First-principles data

Compound  Case  Functional  Remark  Distance between Mo and the closest atom [angstrom]
interstitial Mo in amorphous Nb2O5  charge state 0, averaged over the lowest-energy site in each cell  r2SCAN  this method missed its lab check; a learned potential made the glass  2.03